Simulation summary

- RuMgAgF6 (space group P-31c): r2SCAN E_hull 64 meV/atom, cohesive energy per atom 4.12 eV/atom, mass per unit volume 4.57 g/cm3
- Zn3CuNi2 (space group P4/mmm): r2SCAN main component Vzz of the EFG tensor at Ni 1.75 ×10²¹ V/m², asymmetry parameter of the electric field gradient at Ni 0.00, absolute value of the nuclear quadrupole coupling constant of nickel 6.86 MHz, highest ν_NQR(Ni) 3.43 MHz, main component Vzz of the EFG tensor at Cu 1.63 ×10²¹ V/m², asymmetry parameter of the electric field gradient at Cu 0.00
- NiSr2N2 (space group I4/mmm): r2SCAN TCW -236 K
- Y4CaSe5 (space group R-3m): r2SCAN imaginary part of the interband dielectric function at 0.5 eV 32, imaginary part of the interband dielectric function at 0.75 eV 16, imaginary part of the interband dielectric function at 1 eV 31, imaginary part of the interband dielectric function at 1.25 eV 10, imaginary part of the interband dielectric function at 1.5 eV 5.3, imaginary part of the interband dielectric function at 2 eV 1.9
- In3Ag2IrMg3 (space group P-62m): r2SCAN width of the energy range where the principal components of Re ε differ in sign 0.00 eV, mean imaginary part of the interband dielectric function from 800 to 2500 nm 58
- Ta4NbMo3 (space group Pmmm): r2SCAN reflectivity (450 nm) 51 %, reflectivity (550 nm) 50 %, reflectivity (633 nm) 54 %, reflectivity (650 nm) 56 %
- C20H26N4O6 (space group P-1): r2SCAN+rVV10 electron band mass 5.50 m_e
- Ga2MgS4 (space group I-4): r2SCAN E_hull 6 meV/atom, cohesive energy per atom 3.82 eV/atom, mass per unit volume 3.12 g/cm3
- IrRhInO6 (space group P-31c): r2SCAN main component Vzz of the EFG tensor at O -8.03 ×10²¹ V/m², asymmetry parameter of the electric field gradient at O 0.15, absolute value of the nuclear quadrupole coupling constant of oxygen 4.97 MHz, highest ν_NQR(O) 1.48 MHz
- InCd2Ca3 (space group Cmmm): r2SCAN mean Bader effective charge QB of Ca 1.31 e, mean Bader effective charge QB of Cd -1.24 e, mean Bader effective charge QB of In -1.45 e
- RbH3Se2O6 (space group P2_12_12_1): r2SCAN mean Bader effective charge QB of Rb 0.91 e, mean Bader effective charge QB of H 0.65 e, mean Bader effective charge QB of Se 2.07 e, mean Bader effective charge QB of O -1.16 e
- GaMnBa2S5 (space group Cmc2_1): r2SCAN+rVV10 mean Bader effective charge QB of Ba 1.48 e, mean Bader effective charge QB of Mn 1.35 e, mean Bader effective charge QB of Ga 1.29 e, mean Bader effective charge QB of S -1.12 e
- La2PdAgZn4 (space group Amm2): r2SCAN shortest Zn–Zn distance 2.57 angstrom, shortest Pd–Zn bond length 2.73 angstrom, shortest Ag–Zn bond length 2.76 angstrom, shortest La–Pd bond length 2.87 angstrom, shortest La–Ag bond length 2.96 angstrom
- (C6H8N4)I2 (space group C2/m): r2SCAN+rVV10 mean Bader effective charge QB of C 0.34 e, mean Bader effective charge QB of H 0.35 e, mean Bader effective charge QB of N -0.85 e, mean Bader effective charge QB of I -0.73 e
- K3PuBr7 (space group Cm): r2SCAN+rVV10 hole effective mass along [101] 1.3 m_e
- Mn8La7BaO24 (space group Pm-3m): r2SCAN+U electron occupation of the 3d subshell per manganese atom 4.9, occupied Mn 3d band center relative to the Fermi level -4.69 eV, electron occupation of the 2p subshell per oxygen atom 5.0, occupied O 2p band center relative to the Fermi level -4.44 eV